Task: estimate the ωB97M-V/SMD//B3LYP-D4 result for the aqueous cleavage of the Sn-O bond of Sn(CH3)(OH)2-OSn(OH)2CH3 (a cluster model of a tin-oxo resist) by water (helped by NH3) (reactants plus 3 explicit H2O, etchant conc. 1 M, hydrolysis route) (remark: this method missed its lab check; includes the metal's uptake of water; the metal may hold too few waters; forms with a further bridge, which can be much lower, were left out).
Answer: G(reactant complex) − G(separated reactants) at 25 °C -33.0 kJ/mol, G(TS) − ΣG(isolated reactants) for Sn–O bond cleavage at 25 °C 0.3 kJ/mol and ΔG of the product complex vs. separated reactants (25 °C) -18.3 kJ/mol

Task: estimate the DFT (r2SCAN) result for an Ir substitutional on N (Ir_N) in Nb4N3 in I4/mmm (most favorable crystallographically distinct site, rich conditions limited only by the pure elements or spontaneous vacancies, no other intermetallics or compounds included) (remark: not checked against measurements).
Answer: defect formation energy of dissolved Ir, Nb-rich chemical potentials, bulk Ir reference 4.51 eV and defect formation energy of dissolved Ir, N-rich chemical potentials, bulk Ir reference 6.68 eV

Task: estimate the DFT (LDA) result for cubic zinc-blende AlN with 4.17% of the cations substituted by Be and 4.17% by Zr (zero stress, one Al44Be2Zr2N48 special quasirandom structure (SQS)) (remark: not checked against measurements).
Answer: energy above the wurtzite phase 59.4 meV per formula unit

Task: estimate the HSE06 on r2SCAN geometries result for crystalline Si3Ge (P-4m2) with 7.5×10²⁰ cm⁻³ of Mn impurities at 2.08% Si-site occupancy (ordered alloy host, neutral dopants in a periodic supercell, site with 2 Si and 2 Ge neighbors, lattice fixed at undoped r2SCAN values, C2v site, without spin-orbit coupling) (remark: not checked against measurements; another form is close in energy, and other methods may prefer it; its carriers are neither clearly free nor bound; the valence band edge is ill-defined).
Answer: shift on doping of the fourth-lowest level into which the valence band edge splits (majority spin) 0.721 eV and spectral weight of the fourth-lowest level into which the valence band edge splits (majority spin) 25 %